DFT results

Within PBEsol, monoclinic Zr4Mo4Si3Ge (space group Pm) is found to have a longitudinal sound speed in the polycrystalline material of 6.591 km/s, a transverse elastic wave velocity in the polycrystal of 3.705 km/s and a Debye temperature from elastic wave velocities of 480.7 K.
A (110) film of TiMoC (about 8 Å thick) was studied in MVS, where its workfunction equals 3.32 eV.
Within mBEEF, the tetragonal HfTiTaPd(110) surface (space group P4mm) (slab thickness = 11.4 Å) (remark: doubtful: it includes the strain energy of another functional's geometry) is found to have a surface energy σ of 2.02 J/m^2.
Within r²SCAN+D3(BJ)-ATM, the tetragonal BaIn2Te4(100) surface (space group I422) (slab thickness = 4.2 Å) is found to have an ionization potential (IP) of 5.64 eV.
the tetragonal Ti2TaGe(110) surface (space group P4/mmm) (slab thickness = 9.4 Å) was studied in PET-MAD-S 1.6 (machine-learned potential), where its surface energy σ equals 2.00 J/m^2.
Within LDA, the tetragonal BaMgAsH(100) surface (space group P4/nmm) (slab thickness = 11.0 Å) is found to have an electron affinity (EA) of 2.15 eV.
Within PET-MAD-S 1.6 (machine-learned potential), the (010) surface of WPt5 (space group Cmmm) (5.9 Å film) is found to have a surface energy σ of 1.71 J/m^2.
the orthorhombic MoPd2(100) surface (space group Cmcm) (slab thickness = 16.4 Å) was studied in LDA, where its N(E) within ~0.2 eV of EF equals 0.924 states/eV per atom.
monoclinic Na2Be5Zn3P6 (space group Cm) was studied in MACE-MPA-0 (machine-learned potential), where its volume per atom equals 16.2 Å³/atom.
Within HISS, the orthorhombic BaPtPdAl2(110) surface (space group Cmme) (slab thickness = 6.7 Å) is found to have a workfunction of 3.32 eV.
trigonal SrSn2 (space group P-3m1) was studied in HSE06, where its calculated ε(lowest unoccupied) − ε(highest occupied) equals 0.000 eV.
Within PET-OMat-S (machine-learned potential), tetragonal Sc2FeAg (space group P4/mmm) is found to have a bulk modulus K of 80 GPa.